First-principles data

DFT-r2SCAN run on TaNiOs2 [Pnma] finished: formation enthalpy = -0.21 eV/atom
DFT-r2SCAN run on Sr2AlRhO6 [Fm-3m] finished: formation enthalpy = -2.44 eV/atom